DFT results

| Formula | Symmetry | Functional | Result |
|---|---|---|---|
| (CH3NH3)2NaRuBr6 | C2/m, monoclinic | HSE06 hybrid DFT | max. abs. magnetic moment per Ru atom (within atomic spheres) 0.82 μB |
| Cl4 F2 K2 W1 | C2/m, monoclinic | HSE06 hybrid DFT | max. abs. magnetic moment per W atom (within atomic spheres) 0.85 μB |
| Ba1 F6 Rh1 | Fm-3m, cubic | HSE06 hybrid DFT | max. abs. magnetic moment per Rh atom (within atomic spheres) 0.62 μB |
| Ce2 O9 Th3 | I-4m2, tetragonal | HSE06 hybrid DFT | max. abs. magnetic moment per Ce atom (within atomic spheres) 0.91 μB |